First-principles data

α-germanium, nitrogen-arsenic pair (NGe–AsGe), at the measured lattice, charge 0, atom: Ge with 1 N at 1.94 Å and 3 Ge at 2.45 to 2.53 Å, 1.9 Å from the defect by r²SCAN ΔSCF (remark: such values missed their lab check; one k-point can split like atoms by about 0.3 eV) => Ge 2p binding energy shift with respect to the pristine bulk 0.44 eV, initial-state Ge 2p binding-energy shift with respect to the pristine crystal 0.32 eV, final-state contribution to the Ge 2p core-level shift relative to the perfect crystal 0.12 eV